Calculated properties

| crystal | symmetry | theory | result |
|---|---|---|---|
| TaRh3Al2 | P4/mmm | r2SCAN | minimum Rh–Al interatomic distance 2.55 Å; minimum Ta–Rh interatomic distance 2.80 Å |
| Pb2InGeS5 | Cmc2_1 | r2SCAN | minimum Ge–S interatomic distance 2.23 Å; minimum In–S interatomic distance 2.55 Å; minimum Pb–S interatomic distance 2.82 Å |
| Zn2Ga4Al3 | P3m1 | r2SCAN | minimum Zn–Ga interatomic distance 2.56 Å; minimum Zn–Al interatomic distance 2.75 Å; minimum Ga–Al interatomic distance 2.84 Å; closest Ga–Ga contact distance 2.86 Å |
| CsLiSeO4 | P31c | r2SCAN | minimum Se–O interatomic distance 1.64 Å; minimum Li–O interatomic distance 1.94 Å; minimum Cs–O interatomic distance 3.13 Å |
| Na2TlNbBr8 | P-1 | r2SCAN+rVV10 | minimum Nb–Br interatomic distance 2.51 Å; minimum Na–Br interatomic distance 2.81 Å; minimum Tl–Br interatomic distance 3.15 Å |
| ordered Hf0.5Ti1.5Ga | Pmc2_1 | r2SCAN | minimum Ti–Ga interatomic distance 2.59 Å; minimum Hf–Ga interatomic distance 2.79 Å |
| MgAg12Ga3 | P4/mmm | r2SCAN | closest Ag–Ag contact distance 2.87 Å; minimum Ag–Ga interatomic distance 2.87 Å; minimum Mg–Ag interatomic distance 2.89 Å |
| In4Ge | C2/m | r2SCAN | minimum In–Ge interatomic distance 3.07 Å; closest In–In contact distance 3.07 Å |
| Ag2TeSeS2 | Cc | r2SCAN+rVV10 | minimum Te–S interatomic distance 2.37 Å; minimum Ag–S interatomic distance 2.49 Å; minimum Te–Se interatomic distance 2.56 Å |
| LaPdAgAl2 | P4/nmm | r2SCAN | minimum Pd–Al interatomic distance 2.51 Å; minimum Ag–Al interatomic distance 2.63 Å; minimum La–Ag interatomic distance 3.37 Å |
| RbCaGaF6 | Imma | r2SCAN | minimum Ga–F interatomic distance 1.87 Å; minimum Ca–F interatomic distance 2.19 Å; minimum Rb–F interatomic distance 2.89 Å |
| Y2MgAg6 | C2/m | r2SCAN | closest Ag–Ag contact distance 2.83 Å; minimum Mg–Ag interatomic distance 2.90 Å; minimum Y–Ag interatomic distance 2.99 Å |